DFT results

Crystal, Symmetry, Case, Method, Result
Au3Ag2In3, P63/mcm, "Zn substituting for Ag, 1 in 8", GGA-PBEsol, electronic density of states near the Fermi level (within about 0.4 eV) 0.284 states/eV per atom
ordered ScP0.5As0.5, "R-3m, no. 166", "substitutional selenium impurity at the phosphorus site, site fraction 1/13", optPBE-vdW, electronic density of states near the Fermi level (within about 0.4 eV) 0.150 states/eV per atom
UCo2Ge2 (uranium cobalt germanide), "I4/mmm, no. 139", -, HSE, electronic density of states near the Fermi level (within about 0.4 eV) 0.441 states/eV per atom; degree of spin polarisation around EF -25.49 %; maximum atom-resolved spin moment 1.773 μ_B
MnFe2Al intermetallic, "F-43m, no. 216", -, mTASK, electronic density of states near the Fermi level (within about 0.4 eV) 0.691 states/eV per atom; degree of spin polarisation around EF 7.51 %; maximum atom-resolved spin moment 3.695 μ_B
Ba2ZrRuO6 (barium zirconium ruthenium oxide), "I4/mmm, no. 139", "substitutional hydrogen impurity at the oxygen site, site fraction 1/18", HSE, electronic density of states near the Fermi level (within about 0.4 eV) 0.014 states/eV per atom; net spin magnetization integrated over the cell 5 μ_B; maximum atom-resolved spin moment 1.279 μ_B
CaNi5Al7 intermetallic, "Imm2, no. 44", -, GGA-PBEsol, electronic density of states near the Fermi level (within about 0.4 eV) 0.482 states/eV per atom
ZrCoZn, P31m, -, r2SCAN+rVV10, electronic density of states near the Fermi level (within about 0.4 eV) 0.824 states/eV per atom
MnP-type VS, -, -, GGA-PBEsol, electronic density of states near the Fermi level (within about 0.4 eV) 0.859 states/eV per atom
Y6RhZn5 intermetallic, "Cmmm, no. 65", -, HSE, electronic density of states near the Fermi level (within about 0.4 eV) 0.523 states/eV per atom
CaMg14Zr, P4/mmm, -, GGA-PBEsol, electronic density of states near the Fermi level (within about 0.4 eV) 0.583 states/eV per atom
Ba9In4N (barium indium nitride), "P-1, no. 2", -, r2SCAN+D4, electronic density of states near the Fermi level (within about 0.4 eV) 0.957 states/eV per atom
ordered ZrSe0.75S0.25, "I4mm, no. 107", -, GGA-PBEsol, electronic density of states near the Fermi level (within about 0.4 eV) 0.603 states/eV per atom